Calculated properties

crystal, symmetry, functional, energy to give off F2 [eV per molecule], mass that the first step gives off as F2 [%]
CaBiF7, Pmmn, r²SCAN, 1.61, 9.9
potassium hexafluorocobaltate(III), "P2_1/c, No. 14", r²SCAN+U, 4.37, 6.5
BeF6Pd, "C2, No. 5", r²SCAN, 1.76, 8.3
KPdF6, R-3, r²SCAN, 0.32, 7.3
AgF6K2, "I4/mmm, No. 139", r²SCAN, 1.14, 6.3
AgF5Zn, "C2/c, No. 15", r²SCAN, 1.38, 3.5